Simulation summary

formula & space group & theory & result \\
\hline
TiVO3 & R3c & r2SCAN+U & size of the V NMR quadrupolar coupling CQ 1.60 MHz; maximum vanadium nuclear quadrupole resonance (NQR) frequency 0.344 MHz; Vzz at the O nucleus -2.72 ×10²¹ V/m²; quadrupole asymmetry parameter for oxygen 0.18; size of the O NMR quadrupolar coupling CQ 1.68 MHz; maximum oxygen nuclear quadrupole resonance (NQR) frequency 0.502 MHz \\
Bi2Cu2InO4S2 & I4/mmm & r2SCAN+rVV10 & width of the hyperbolic region 0.52 eV; absorptive part ε2 of the interband dielectric function averaged from 800 to 2500 nm 1.2 \\
SrAlOsO6 & P312 & r²SCAN & size of the spin moment per osmium atom with spin-orbit interaction included 0.36 μB \\
SrYAgS3 & C2/m & r²SCAN & ratio of bulk modulus to shear modulus 2.03; P-wave velocity VP 4.83 km s⁻¹; shear wave velocity 2.64 km s⁻¹; average sound velocity 2.94 km s⁻¹; Debye temperature 306 K; κph,min 0.69 W/m·K \\
Rh10GeAs4 & R-3m & r²SCAN & mean Bader basin volume V_Bader of Rh 16.6 Å³; mean Bader basin volume V_Bader of Ge 12.0 Å³; mean Bader basin volume V_Bader of As 13.2 Å³ \\
SrNi2Ga3 & Cmcm & r²SCAN & Re(ε) at 633 nm 1.7; imaginary part of the relative permittivity at 633 nm 15 \\
BaHgGeSe4 & Ama2 & r2SCAN+rVV10 & average partial charge on barium by Bader partitioning 1.50 e; average partial charge on mercury by Bader partitioning 0.44 e; average partial charge on germanium by Bader partitioning 1.05 e; average partial charge on selenium by Bader partitioning -0.75 e \\
ZrFeCo2 & R-3m & r²SCAN & shear modulus G 61.2 GPa; Young's modulus of elasticity 162 GPa; Poisson's coefficient ν 0.32; mass per unit volume 8.05 g/cm^3; bulk modulus 153 GPa; elastic anisotropy (universal index) 0.36 \\